Simulation summary

| Compound | Symmetry | Theory | Remark | Polycrystalline transverse sound velocity [km/s] | Debye temperature derived from elastic moduli [K] |
|---|---|---|---|---|---|
| In2ScGaO6 | R3 | r²SCAN | - | 3.573 | 525.7 |
| Zn$_{2}$CdHgS$_{4}$ | P$\bar{4}$2m | Stillinger-Weber (force field) | - | 2.274 | 270.2 |
| Al$_{3}$GaPBi$_{2}$Sb | Cm | PET-MAD-S 1.6 (machine-learned potential) | - | 2.386 | 259.6 |
| Ti$_{2}$GeO$_{6}$ | C2 | rigid-ion Morse (force field) | doubtful | 2.655 | 338.9 |
| Lu$_{6}$AlGaO$_{12}$ | R$\bar{3}$ | PBEsol | - | 2.862 | 411.1 |
| CdAlInTe$_{4}$ | I$\bar{4}$ | PBE | - | 1.655 | 166.8 |
| Ca$_{4}$Hf$_{3}$ZrS$_{12}$ | Pm | MACE-MPA-0 (machine-learned potential) | - | 2.430 | 289.0 |
| InGa$_{5}$Al$_{2}$P$_{8}$ | I$\bar{4}$ | GFN1-xTB (tight binding) | - | 3.203 | 376.5 |
| Mg$_{2}$SiGeP$_{4}$ | I$\bar{4}$ | PET-OMat-S (machine-learned potential) | - | 3.549 | 421.3 |
| Y$_{9}$ScIn$_{2}$N$_{12}$ | C2/m | PET-OMAD-S (machine-learned potential) | - | 4.106 | 566.1 |
| Ba$_{2}$Sr$_{2}$Hf$_{3}$ZrO$_{12}$ | P$\bar{1}$ | MACE-MPA-0+D3(BJ) (machine-learned potential) | - | 3.478 | 474.2 |
| ordered Mg$_{2}$Si$_{0.25}$Ge$_{0.75}$ | Pm$\bar{3}$m | PET-MAD-S 1.6 (machine-learned potential) | - | 4.053 | 478.6 |